{"formula": "rhombohedral HgGa2Se2", "sg": "#166", "case": "neutral missing selenium atom, Se-rich", "xc": "r²SCAN+D4", "energy of formation [eV]": 3.1}